r²SCAN predicts that AuBe5-type Ni₅U (+1.5% biaxial strain in the (111) plane) has a lowest Γ-point phonon frequency excluding acoustic modes (imaginary reported as negative) of 87.20 1/cm. SevenNet-l3i5 (machine-learned potential) gives Ni₂PdNbSi₄ (Pm) a lowest Γ-point phonon frequency excluding acoustic modes (imaginary reported as negative) of 109.7 1/cm.